* In3BP4 (R3m): rSCAN (remark: doubtful: the gap is so narrow that the bands may be crossed or inverted) computed min. direct gap 0.044 eV
* LaCdPO (R-3m): r²SCANh computed min. direct gap 2.237 eV
* Al2B4As3PSb2 (Cm, No. 8), -3% [010] uniaxial strain: SCAN+rVV10 computed min. direct gap 0.485 eV
* KCN5O2 (Cc, No. 9): PBEsol computed min. direct gap 2.797 eV
* Nb2SrBa3O9 (P-3m1, No. 164): vdW-DF2 computed min. direct gap 2.992 eV
* TiSiO4 (Cmmm): LDA computed min. direct gap 1.061 eV
* SnGe11Si2 (R3m, No. 160), at a pressure of 4 GPa: r2SCAN (remark: doubtful: the gap is so narrow that the bands may be crossed or inverted) computed min. direct gap 0.102 eV
* Na2CsAsO4 (I-42m, No. 121): HSE06 computed min. direct gap 5.176 eV
* CCl3F3Ge (C2/m, No. 12), +3% [100] uniaxial strain: GW (G₀W₀@r²SCAN) computed min. direct gap 8.818 eV
* γ-selenium(IV) oxide (Pmc21, No. 26): r2SCAN computed min. direct gap 4.214 eV
* HfZr2Pt4Bi4 (I-42m), +2.25% shear strain between [100] and [001]: HSE06 (remark: doubtful: two programs disagree under PBEsol) computed min. direct gap 1.087 eV
* Pb3SnSSe3 (I4mm, No. 107): r2SCAN (remark: doubtful: the gap is so narrow that the bands may be crossed or inverted) computed min. direct gap 0.020 eV
* AlInPAs (Pmm2, No. 25), +3% [001] uniaxial strain: PBEsol computed min. direct gap 0.892 eV
* palmierite-type Nb2Ba3O8 (R-3m, No. 166), at a pressure of 3 GPa: HSE06 computed min. direct gap 6.401 eV
* Mo5MgTe8 (F-43m, No. 216): HSE06 computed min. direct gap 0.687 eV, hole effective mass (harmonic mean over directions) 0.984 m0
* C2H6N10O2 (P-1, No. 2), -2% equibiaxial strain in (001): HSE06+D3 computed min. direct gap 4.681 eV, strain-induced change in total energy 2.098 meV per atom, avg. in-plane stress (+ = tension) -1.363 GPa
* Pb8Cd2Se3STe6 (Pm, No. 6): r2SCAN (remark: doubtful: the cells may differ in a second way, such as a distortion that only some of them made, so their differences needn't come from the stated change) computed min. direct gap 1.121 eV
* inverse spinel magnesium orthotitanate (Imma, No. 74), -1.5% equibiaxial strain in (001): PBEsol computed min. direct gap 2.647 eV
* PtNiCa2O6 (P-3m1, No. 164): HSE06 computed min. direct gap 2.603 eV, hole effective mass (harmonic mean over directions) 1.576 m0
* IrBiS (P213): r2SCAN computed min. direct gap 1.363 eV
* SnSi3O6 (R3, No. 146), in the unit cell of SnGe3O6: HSE06 computed min. direct gap 2.842 eV, hole effective mass (harmonic mean over directions) 0.620 m0
* AuCsS2O8 (P-1, No. 2): evGW0@PBEsol computed min. direct gap 5.270 eV
* AlIrTiBe (F-43m, No. 216): PBEsol computed min. direct gap 1.124 eV
* HgZn4Te5 (R3m): HSE06 computed min. direct gap 1.286 eV